Simulation summary

When the reaction MoCl5 → MoCl4* + Cl* at a full inhibitor layer of pyridine (bound by pyridine → C5H4N* + ½ H2; 5.2 per nm²), less one molecule per cell, on pristine cubic TaN(100), distorted (1.54 nm² cell, gas at 10 Pa) is calculated with transition-state theory on optB88-vdW//r2SCAN+rVV10 (remark: not checked against measurements; each molecule is taken to wait as the bound ion; from a constrained structure, not a true saddle; its electronic state is in doubt; the adsorbed precursor is ionized, so this holds only at about one per cell; the ideal slab's distortion is peculiar to this cell; the top may be a constrained point on the way into the layer; with estimated vibrations), the log10 of the one-way (forward) rate per site in s⁻¹ at 400 °C, with no reverse reaction is 4.1.
When the reaction Mo(PhEt)2 → MoC8H10* + C8H10* (Mo(PhEt)2 = bis(ethylbenzene)molybdenum) on Cu (111), bare (1.48 nm² cell, gas at 10 Pa) is calculated with transition-state theory on optB88-vdW//r2SCAN+rVV10 (remark: r2SCAN+rVV10 missed its lab check on sticking probabilities; a structure isn't fully relaxed; crowded by its periodic images; the adsorbed molecule is an ion; the path was followed in a higher electronic state; the saddle may be that of another motion; with estimated vibrations), the log10 of the one-way (forward) rate per site in s⁻¹ at 250 °C, with no reverse reaction is -1.9.